With PBEsol, we obtain for CsNaSe (P-6m2) a calculated E_gap of 1.66 eV.
With SCAN+rVV10, we obtain for tetragonal Gd2BiO2 (#139) a calculated E_gap of 0.00 eV.
With HSE06, we obtain for La2O2ClI (P4mm) a calculated E_gap of 4.86 eV.
Calculations on tetragonal Au3Sb (#139) with PBEsol yield a calculated E_gap of 0.00 eV.
With MN15-L, we obtain for trigonal Sn6STe5 (#164) (cell parameters taken from Pb6STe5) (remark: doubtful: the gap is so narrow that the bands may be crossed or inverted) a calculated E_gap of 0.04 eV.
Calculations on Cd2Zn2S3Te (R3m) with SCAN0 yield a calculated E_gap of 1.35 eV.
In experiments on unstrained BeS (F-43m), the band gap is 5.5 eV. Calculations on trigonal beryllium monosulfide (#164) (-3% equibiaxial strain in (0001), other strain components zero) with HSE06+D3 yield a calculated E_gap of 4.47 eV.
With DD-r²SCANH, we obtain for Au2S (Pn-3m) a calculated E_gap of 3.25 eV.